Simulation summary

r2SCAN+rVV10 run on triclinic NbSbF10(01-4) slab in P-1, terminated by 4 F (out of 7 F) over 3 F (out of 7 F) and Nb2Sb2F6, from the bulk band edges finished: ionization energy = 10.9 eV
r²SCAN run on NaIO2F2 in Cmcm, (110) surface, ending in half a plane of Na over F, from the bulk band edges finished: ionization energy = 7.2 eV
r²SCAN run on tetragonal ordered In0.5Al0.5P(100) slab in P-4m2, terminated by AlP over InP, from the bulk band edges finished: ionization energy = 5.7 eV
HSE run on monoclinic LiBS2O8(001) slab in Pc, terminated by a half layer of O over a half layer of O and S, from the bulk band edges finished: ionization energy = 10.8 eV
HSE run on orthorhombic Li2CdSiO4(010) slab in Pmn21, terminated by Li2O2 over O, from the bulk band edges finished: ionization energy = 7.1 eV
HSE run on AgAlTeS in I212121, (011) surface, ending in S over Al, from the bulk band edges finished: ionization energy = 6.1 eV
HSE run on tetragonal Ca2GeB2O7(201) slab in P-421m, terminated by O over O, O and B, from the bulk band edges finished: ionization energy = 7.6 eV
HSE run on orthorhombic Cd2ZnS3(010) slab in Imm2, terminated by CdS over ZnS, from the bulk band edges finished: ionization energy = 6.6 eV
r²SCAN run on orthorhombic ordered In0.5Ga0.5N(010) slab in Pmc21, terminated by InN over Ga, from the bulk band edges finished: ionization energy = 5.3 eV
HSE run on hexagonal elpasolite Cs2NaAlF6 in R-3m, (01-12) surface, ending in Cs over F, from the bulk band edges finished: ionization energy = 7.9 eV
r2SCAN+rVV10 run on trigonal BiGeTe3(10-12) slab in P-31m, terminated by Te over BiGe, Te, Te and Te, from the bulk band edges finished: ionization energy = 4.9 eV
r2SCAN+U run on triclinic BaSr3Co4O12(01-1) slab in P1, terminated by 2 Sr over 2 O, from the bulk band edges finished: ionization energy = 4.8 eV